Ga₂Se₂Te quintuple layer of α-In₂Se₃ type (Te-Ga-Se-Ga-Se from the top), relaxed from polar initial positions, fourfold metal on the lower side, sixfold on the upper / r²SCAN+rVV10 (remark: not checked against measurements; another form is lower than the polar one) / closest Ga–Se contact around 4-coordinate Ga: 2.33 Å / largest Ga–Se interatomic distance for Ga with 4 neighbours: 2.50 Å / Ga-Te bond length (6-coordinated Ga): 2.67 Å / Ga-Se bond length (6-coordinated Ga): 2.74 Å